First-principles data

- freestanding ZrO2 membrane with (-111) faces and 6 cation layers, derived from the monoclinic P21/c polymorph, with 2 H2O taken up on each face, doped with 1 Si for Zr per 44 Å² cell, dopants in the middle layers: r²SCAN on r²SCAN+rVV10 geometries (remark: not checked against measurements; sensitive to the arrangement of H) magnitude of the change on doping in the vacuum-level step 0.46 eV